Computed values

Q: What does DFT-r2SCAN give for a substitutional Ni impurity at the Si site (9-fold site) in pentatantalum trisilicide in Fmmm (site fraction 1/12)?
A: The near-Fermi-level density of states (DOS, window half-width ≈ 0.4 eV) is 0.291 states/eV per atom.

Q: What does r²SCAN+SOC give for the (10-11) surface of La2Y3 in R-3m (9.3 Å film)?
A: The surface energy is 1.0 J/m².

Q: What does MACE-MPA-0+D3(BJ) (machine-learned potential) give for LuSbI₆ in C2?
A: The formation energy from the elements is -1.2 eV atom⁻¹.

Task: estimate the EV93 result for ZrPtSe₄ in C2/m (remark: doubtful).
Answer: m_e* 0.57 m₀